Calculated properties

Q: What does GGA-PBE give for Co2AlO4 [Fd-3m]?
A: The maximum atom-resolved spin moment is 2.813 Bohr magnetons.